DFT results

Task: estimate the hybrid DFT (HSE06) result for an O vacancy with added F near the interface of amorphous SiO2 on amorphous InGaZnO4 (0.7 Å into the amorphous InGaZnO4 from interface 2) (remark: one site in one model; a lower structure may be missing; not checked against measurements).
Answer: ΔE_pass relative to F2 molecules, EF at mid-gap of a-InGaZnO4 (negative = exothermic) -2.93 eV and DFT reaction energy of HF passivation with 1/2 H2 by-product, EF at mid-gap in amorphous InGaZnO4 (negative values exothermic) -0.03 eV

Task: estimate the DFT (r2SCAN) result for a regular Si-Si bond with added F near the interface of nitrided SiO2 on Si(001) (distance from interface 1 into the Si: 1.2 Å) (remark: one site in one model; not checked against measurements).
Answer: E(products) − E(reactants) for passivation by atom exchange with molecular F2, with εF at silicon midgap -3.46 eV and energy of passivation by HF with elimination of 1/2 H2 (EF midway between the Si VBM and CBM, negative if exothermic) -0.64 eV

Q: What does hybrid DFT (HSE06) give for a Si dangling bond (backed by two Si and one O) with added F near the interface of La-doped HfO2/SiO2 on Si(001) (0.4 Å deep in Si, interface 4, bottom Si(001)/SiO2 interface) (remark: one site in one model; the site was built around H, so may be tight; a lower structure may be missing; not checked against measurements)?
A: The E(products) − E(reactants) for passivation by atom exchange with molecular F2, with εF at silicon midgap is -5.42 eV and the energy of passivation by HF with elimination of 1/2 H2 (EF midway between the Si VBM and CBM, negative if exothermic) is -2.51 eV.

Q: What does HISS give for a Si dangling bond (backed by three Si, a model of the Pb1 centre) with added F near the interface of interface between Si4O5N2 and Si(001) (distance from interface 2 into the Si: 1.1 Å) (remark: one site in one model; the site was built around H, so may be tight; a lower structure may be missing; not checked against measurements)?
A: The E(products) − E(reactants) for passivation by atom exchange with molecular F2, with εF at silicon midgap is -4.79 eV and the energy of passivation by HF with elimination of 1/2 H2 (EF midway between the Si VBM and CBM, negative if exothermic) is -1.74 eV.

Q: What does DFT (r2SCAN) give for the fluorine-decorated oxygen vacancy close to the a-Al2O3/bixbyite-In2O3(001) interface (5.2 Å from interface 1 on the amorphous Al2O3 side) (remark: one site in one model; a nearby site is lower; a lower state of another sort isn't counted; a lower structure may be missing; includes a wider rearrangement of the stack; not checked against measurements)?
A: The ΔEr (exothermic if negative) for passivation with F2 molecules as the atom source or sink, at εF = midgap of In2O3 (bixbyite) is -6.21 eV and the passivation reaction energy (negative if exothermic) from HF, releasing 1/2 H2 (Fermi level at mid-gap of bixbyite In2O3) is -3.40 eV.

Task: estimate the hybrid DFT (HSE06) result for V_O with added F near the a-HfO2/a-InGaZn4O7 interface (6.7 Å from interface 1 on the amorphous InGaZn4O7 side) (remark: one site in one model; a lower structure may be missing; not checked against measurements).
Answer: ΔE_pass relative to F2 molecules, EF at mid-gap of a-InGaZn4O7 (negative = exothermic) -2.27 eV and DFT reaction energy of HF passivation with 1/2 H2 by-product, EF at mid-gap in amorphous InGaZn4O7 (negative values exothermic) 0.64 eV

Q: What does DFT (r2SCAN) give for complex of one oxygen vacancy and 2 fluorine atoms near the a-Al2O3/a-InGaZnO4 interface (0.4 Å from interface 2 on the amorphous Al2O3 side) (remark: one site in one model; includes a wider rearrangement of the stack; an unsure charge correction; a lower structure may be missing; not checked against measurements)?
A: The ΔE_pass relative to F2 molecules, EF at mid-gap of a-InGaZnO4 (negative = exothermic) is -6.33 eV and the ΔE for passivation by 2 HF with H2 released, negative if exothermic, EF at mid-gap of a-InGaZnO4 is -0.69 eV.

Task: estimate the DFT (r2SCAN) result for V_O with added F near the a-HfO2/a-InGaZnO4 interface (6.3 Å from interface 1 on the amorphous InGaZnO4 side) (remark: one site in one model; a nearby site is lower; a lower state of another sort isn't counted; a lower structure may be missing; not checked against measurements).
Answer: ΔE_pass relative to F2 molecules, EF at mid-gap of a-InGaZnO4 (negative = exothermic) -3.71 eV and DFT reaction energy of HF passivation with 1/2 H2 by-product, EF at mid-gap in amorphous InGaZnO4 (negative values exothermic) -0.89 eV

Q: What does hybrid DFT (HSE06) give for V_O with added F near the a-Al2O3/a-InGaZn4O7 interface (0.4 Å from interface 2 on the amorphous Al2O3 side) (remark: one site in one model; a nearby site is lower; a lower state of another sort isn't counted; includes a wider rearrangement of the stack; an unsure charge correction; a lower structure may be missing; not checked against measurements)?
A: The ΔE_pass relative to F2 molecules, EF at mid-gap of a-InGaZn4O7 (negative = exothermic) is -3.06 eV and the DFT reaction energy of HF passivation with 1/2 H2 by-product, EF at mid-gap in amorphous InGaZn4O7 (negative values exothermic) is -0.15 eV.

Task: estimate the hybrid DFT (HSE06) result for an extra F atom at the dangling bond of a Si atom bound to three O atoms near the interface of SiO2 on the (0001) and (000-1) faces of 4H-SiC (4.6 Å inside the amorphous SiO2 layer from interface 1, which it forms with the Si face ((0001)) of 4H-SiC) (remark: one site in one model; the site was built around H, so may be tight; a lower structure may be missing; not checked against measurements).
Answer: passivation reaction energy Er w.r.t. F2 molecules, with the Fermi energy at the centre of the 4H-SiC band gap (negative values exothermic) -5.62 eV and passivation reaction energy (negative if exothermic) from HF, releasing 1/2 H2 (Fermi level at mid-gap of 4H-SiC) -2.72 eV

Q: What does HISS give for DB_Ge (Ge2O back-bond configuration) with added F near the GeO2/Ge(001) interface (distance from interface 1 into the Ge: 0.8 Å) (remark: one site in one model; the site was built around H, so may be tight; a lower structure may be missing; not checked against measurements)?
A: The E(products) − E(reactants) for passivation by atom exchange with molecular F2, with εF at germanium midgap is -4.00 eV and the energy of passivation by HF with elimination of 1/2 H2 (EF midway between the Ge VBM and CBM, negative if exothermic) is -0.96 eV.

Q: What does HISS give for V_O with added F near the a-HfO2/a-InGa3Zn2O8 interface (0.7 Å from interface 1 on the amorphous InGa3Zn2O8 side) (remark: one site in one model; a nearby site is lower; a lower state of another sort isn't counted; a lower structure may be missing; not checked against measurements)?
A: The ΔE_pass relative to F2 molecules, EF at mid-gap of a-InGa3Zn2O8 (negative = exothermic) is -2.46 eV and the DFT reaction energy of HF passivation with 1/2 H2 by-product, EF at mid-gap in amorphous InGa3Zn2O8 (negative values exothermic) is 0.58 eV.

Task: estimate the DFT (r2SCAN) result for complex of one oxygen vacancy and 2 fluorine atoms near the a-HfO2/a-In3GaZn2O8 interface (0.5 Å from interface 1 on the amorphous In3GaZn2O8 side) (remark: one site in one model; a lower structure may be missing; not checked against measurements).
Answer: ΔE_pass relative to F2 molecules, EF at mid-gap of a-In3GaZn2O8 (negative = exothermic) -7.86 eV and ΔE for passivation by 2 HF with H2 released, negative if exothermic, EF at mid-gap of a-In3GaZn2O8 -2.23 eV